DFT results

1. K2NbSbO6 (No. 225): PET-OMAD-S (machine-learned potential) shear modulus (Hill average) 110.7 GPa, Young's modulus (Hill average) 271.7 GPa, elastic constant C11 364.3 GPa, elastic constant C12 67.13 GPa, elastic constant C44 90.75 GPa, Poisson's ratio (Hill average) 0.228
2. Al3As2Bi (No. 44): MACE-MPA-0+D3(BJ) (machine-learned potential) shear modulus (Hill average) 26.42 GPa, Young's modulus (Hill average) 70.38 GPa, Poisson's ratio (Hill average) 0.332, longitudinal speed of sound in a polycrystal 4.662 km/s, transverse speed of sound in a polycrystal 2.338 km/s, elastic Debye temperature 266.4 K
3. Hf3Ag (No. 123): PET-OMat-S (machine-learned potential) shear modulus (Hill average) 49.09 GPa, Young's modulus (Hill average) 128.1 GPa, elastic constant C11 180.7 GPa, elastic constant C12 56.61 GPa, elastic constant C13 93.81 GPa, elastic constant C33 137.3 GPa
4. Li2MnSnSe4 (I-4): SevenNet-l3i5 (machine-learned potential) shear modulus (Hill average) 12.38 GPa, Young's modulus (Hill average) 32.72 GPa, Poisson's ratio (Hill average) 0.322, longitudinal speed of sound in a polycrystal 3.437 km/s, transverse speed of sound in a polycrystal 1.761 km/s, elastic Debye temperature 197.8 K
5. LiPd2Au9 (P-3m1): PET-OMat-S (machine-learned potential) shear modulus (Hill average) 23.52 GPa, Young's modulus (Hill average) 66.44 GPa, elastic constant C11 168.4 GPa, elastic constant C12 113.3 GPa, elastic constant C13 102.5 GPa, elastic constant C33 168.4 GPa
6. SrPtGa2 (No. 166): PET-OMat-S (machine-learned potential) shear modulus (Hill average) 25.83 GPa, Young's modulus (Hill average) 68.06 GPa, elastic constant C11 130.9 GPa, elastic constant C12 64.11 GPa, elastic constant C13 27.96 GPa, elastic constant C33 84.76 GPa
7. La2Co2NiPtAs4 (No. 21): MACE-MPA-0 (machine-learned potential) shear modulus (Hill average) 31.43 GPa, Young's modulus (Hill average) 84.97 GPa, highest zone-centre vibration of the computed cell 224.4 cm⁻¹, Poisson's ratio (Hill average) 0.352, longitudinal speed of sound in a polycrystal 3.951 km/s, transverse speed of sound in a polycrystal 1.890 km/s
8. ordered CdSi0.5Ge0.5N2 (No. 82): MACE-MPA-0+D3(BJ) (machine-learned potential) shear modulus (Hill average) 64.14 GPa, Young's modulus (Hill average) 169.6 GPa, highest zone-centre vibration of the computed cell 798.9 cm⁻¹, energy of mixing from CdGeN2 and CdSiN2 in the I-42d structure -0.276 meV/atom, Poisson's ratio (Hill average) 0.322, longitudinal speed of sound in a polycrystal 6.210 km/s
9. GeCd2Zn3O6 (R3): PET-OMat-S (machine-learned potential) shear modulus (Hill average) 21.06 GPa, Young's modulus (Hill average) 58.77 GPa, elastic constant C11 144.8 GPa, elastic constant C12 81.89 GPa, elastic constant C13 66.31 GPa, elastic constant C33 126.8 GPa
10. Ga2Ge (No. 12): PET-OMAD-S (machine-learned potential) shear modulus (Hill average) 6.72 GPa, Young's modulus (Hill average) 19.45 GPa, Poisson's ratio (Hill average) 0.446, longitudinal speed of sound in a polycrystal 3.265 km/s, transverse speed of sound in a polycrystal 1.016 km/s, elastic Debye temperature 131.4 K
11. ordered K0.25Na0.25Li0.5BeSb (No. 12): PET-OMAD-S (machine-learned potential) shear modulus (Hill average) 22.54 GPa, Young's modulus (Hill average) 56.22 GPa, highest zone-centre vibration of the computed cell 508.4 cm⁻¹, Poisson's ratio (Hill average) 0.247, longitudinal speed of sound in a polycrystal 4.063 km/s, transverse speed of sound in a polycrystal 2.355 km/s
12. YRuGa (No. 187): PET-OMAD-S (machine-learned potential) shear modulus (Hill average) 35.77 GPa, Young's modulus (Hill average) 96.60 GPa, elastic constant C11 188.8 GPa, elastic constant C12 137.8 GPa, elastic constant C13 66.60 GPa, elastic constant C33 117.9 GPa
13. B2 IrGa: PET-OMAD-S (machine-learned potential) shear modulus (Hill average) 72.19 GPa, Young's modulus (Hill average) 195.2 GPa, elastic constant C11 290.4 GPa, elastic constant C12 184.8 GPa, elastic constant C44 89.05 GPa, Poisson's ratio (Hill average) 0.352
14. ordered K0.6Li0.4I (No. 44): DFT-PBEsol shear modulus (Hill average) 4.88 GPa, Young's modulus (Hill average) 12.98 GPa, Poisson's ratio (Hill average) 0.331, longitudinal speed of sound in a polycrystal 2.414 km/s, transverse speed of sound in a polycrystal 1.213 km/s
15. In2AlBSb4 (P-42m): PET-MAD-S 1.6 (machine-learned potential) shear modulus (Hill average) 29.00 GPa, Young's modulus (Hill average) 73.97 GPa, elastic constant C11 82.08 GPa, elastic constant C12 41.98 GPa, elastic constant C13 40.33 GPa, elastic constant C33 84.50 GPa
16. Ag2HfCl6 (No. 162): PET-OMAD-S+D3(BJ) (machine-learned potential) shear modulus (Hill average) 6.81 GPa, Young's modulus (Hill average) 18.55 GPa, elastic constant C11 42.63 GPa, elastic constant C12 25.32 GPa, elastic constant C13 10.42 GPa, elastic constant C33 31.40 GPa
17. NbMn4Pb (No. 216): MACE-MPA-0 (machine-learned potential) shear modulus (Hill average) 46.61 GPa, Young's modulus (Hill average) 127.5 GPa, elastic constant C11 218.3 GPa, elastic constant C12 131.5 GPa, elastic constant C44 48.87 GPa, Poisson's ratio (Hill average) 0.368
18. MgZnCd2STe3 (Pm): PET-MAD-S 1.6+D3(BJ) (machine-learned potential) shear modulus (Hill average) 16.28 GPa, Young's modulus (Hill average) 43.61 GPa, highest zone-centre vibration of the computed cell 322.2 cm⁻¹, energy of mixing from MgZn3STe3 and MgCd3STe3 in the Pm structure 3.079 meV/atom, Poisson's ratio (Hill average) 0.339, longitudinal speed of sound in a polycrystal 3.627 km/s
19. Ba2SrNiO4 (No. 15): PET-OMat-S (machine-learned potential) shear modulus (Hill average) 31.50 GPa, Young's modulus (Hill average) 82.55 GPa, highest zone-centre vibration of the computed cell 585.2 cm⁻¹, energy of mixing from Ba3NiO4 and Sr3NiO4 in the R-3c structure 18.89 meV/atom, Poisson's ratio (Hill average) 0.310, longitudinal speed of sound in a polycrystal 4.546 km/s
20. Pt2Cu3 (No. 166): SevenNet-l3i5 (machine-learned potential) shear modulus (Hill average) 61.08 GPa, Young's modulus (Hill average) 165.3 GPa, elastic constant C11 309.4 GPa, elastic constant C12 160.0 GPa, elastic constant C13 122.1 GPa, elastic constant C33 274.1 GPa
21. TaIrGe (No. 216): PET-MAD-S 1.6 (machine-learned potential) shear modulus (Hill average) 79.01 GPa, Young's modulus (Hill average) 208.2 GPa, elastic constant C11 265.6 GPa, elastic constant C12 153.1 GPa, elastic constant C44 99.20 GPa, Poisson's ratio (Hill average) 0.318
22. CdHgSTe (Pm): PET-OMat-S (machine-learned potential) shear modulus (Hill average) 13.34 GPa, Young's modulus (Hill average) 36.11 GPa, highest zone-centre vibration of the computed cell 242.4 cm⁻¹, Poisson's ratio (Hill average) 0.353, longitudinal speed of sound in a polycrystal 3.066 km/s, transverse speed of sound in a polycrystal 1.461 km/s
23. ordered Rb0.5K0.5TlCl2 (No. 10): DFT (LDA) shear modulus (Hill average) 9.88 GPa, Young's modulus (Hill average) 26.27 GPa, Poisson's ratio (Hill average) 0.330, longitudinal speed of sound in a polycrystal 2.909 km/s, transverse speed of sound in a polycrystal 1.466 km/s, elastic Debye temperature 156.7 K
24. Rh7Al (No. 225): GFN1-xTB (tight binding) shear modulus (Hill average) 106.3 GPa, Young's modulus (Hill average) 267.6 GPa, elastic constant C11 285.5 GPa, elastic constant C12 134.6 GPa, elastic constant C44 133.7 GPa, Poisson's ratio (Hill average) 0.259